{"compound": "monoclinic ordered GeSe0.25S0.75", "space_group": "Pm", "method": "GW (G0W0@PBE)", "theoretical bandgap energy [eV]": 1.56}
{"compound": "monoclinic NaTaOCl4", "space_group": "C2", "system": "(100) biaxial strain, ε = -2.4%", "method": "DD-RSH-CAM", "theoretical bandgap energy [eV]": 5.18}
{"compound": "vacancy-ordered double perovskite Cs2HfBr6", "method": "DFT (LDA)", "theoretical bandgap energy [eV]": 3.07}
{"compound": "monoclinic SiC", "space_group": "C2/m", "system": "-2.4% [100] uniaxial strain", "method": "TPSS", "theoretical bandgap energy [eV]": 0.18, "experiment": "unstrained SiC (4H, P63mc): band gap 3.2 eV (298 K)"}
{"compound": "orthorhombic Ge2Sn5C", "space_group": "Amm2", "method": "DFT (r2SCAN)", "theoretical bandgap energy [eV]": 0.00}
{"compound": "rhombohedral Ti2AlC", "space_group": "R-3m", "system": "(11-20) biaxial strain, ε = -1.5%", "method": "hybrid DFT (HSE06)", "theoretical bandgap energy [eV]": 0.00, "experiment": "unstrained Ti2AlC (MAX phase, P63/mmc): band gap 0 eV (a metal, no gap)"}
{"compound": "tetragonal NaLiTe", "space_group": "P42/mmc", "method": "hybrid DFT (HSE06)", "theoretical bandgap energy [eV]": 3.26}
{"compound": "orthorhombic TiRh2", "space_group": "Cmmm", "system": "(001) biaxial strain, ε = +1%", "method": "HISS", "theoretical bandgap energy [eV]": 0.00}
{"compound": "tetragonal ordered Mg0.8Zn0.2O", "space_group": "I4/mmm", "system": "at p = 9 GPa", "method": "TASK", "theoretical bandgap energy [eV]": 4.81}
{"compound": "Ga7AlSb8", "space_group": "R3m", "method": "r2SCANh", "theoretical bandgap energy [eV]": 0.88}
{"compound": "NaScS2", "space_group": "R3m", "system": "on the lattice of NaAlS2", "method": "LAK", "theoretical bandgap energy [eV]": 1.90}
{"compound": "orthorhombic NiGe", "space_group": "Pnma", "system": "+2% [001] uniaxial strain, lateral dimensions fixed", "method": "HSEsol", "theoretical bandgap energy [eV]": 0.00}
{"compound": "Hf2N2Se", "space_group": "P63/mmc", "system": "on the lattice of Hf2N2S", "method": "hybrid DFT (HSE06)", "theoretical bandgap energy [eV]": 1.46}
{"compound": "orthorhombic Na2AgP", "space_group": "Cmcm", "method": "GW (G0W0@r2SCAN)", "theoretical bandgap energy [eV]": 1.15}
{"compound": "TiSTe", "space_group": "P63mc", "method": "DFT (LDA)", "theoretical bandgap energy [eV]": 0.00}
{"compound": "Cd4HgSe5", "space_group": "I-4", "method": "GLLB-SC", "theoretical bandgap energy [eV]": 0.92}
{"compound": "orthorhombic K2Na2TiTe4", "space_group": "C222", "system": "(100) biaxial strain, ε = +1%", "method": "HISS", "theoretical bandgap energy [eV]": 2.46}
{"compound": "Cd3HgZn2Te6", "space_group": "P3m1", "method": "TASK", "theoretical bandgap energy [eV]": 1.30}
{"compound": "Mn2N", "space_group": "P63/mmc", "system": "at 6 GPa", "method": "hybrid DFT (HSE06)", "theoretical bandgap energy [eV]": 0.00}
{"compound": "CsLiZn2P2", "space_group": "P-3m1", "method": "DFT (r2SCAN)", "theoretical bandgap energy [eV]": 1.37}
{"compound": "ZrHfZn", "space_group": "I4mm", "system": "on the lattice of ZrTiZn", "method": "hybrid DFT (HSE06)", "theoretical bandgap energy [eV]": 0.00}
{"compound": "monoclinic AgAu2Al", "space_group": "Cm", "system": "in the MgAu2Al lattice", "method": "DFT-PBEsol", "theoretical bandgap energy [eV]": 0.00}
{"compound": "ZnMoS4", "space_group": "P2/c", "method": "r2SCAN+rVV10+SOC", "theoretical bandgap energy [eV]": 0.00}
{"compound": "monoclinic InBiO4", "space_group": "P2/c", "method": "M11", "remark": "doubtful", "theoretical bandgap energy [eV]": 6.37}